crystal & space group & functional & plasma frequency [eV] & rms Fermi velocity [×10⁵ m/s] & resistivity times mean free path [×10⁻¹⁶ Ω m²] & lowest plasma frequency [eV] & highest plasma frequency [eV] & resistivity times mean free path along best axis [×10⁻¹⁶ Ω m²] \\
\hline
AsMg3Pd4 & R-3m & DFT-r2SCAN & 4.60 & 6.58 & 16.3 & 3.65 & 5.01 & 14.4 \\
BaNi5P2 & Immm & DFT-r2SCAN & 2.95 & 2.59 & 16.8 & 1.81 & 3.54 & 11.6 \\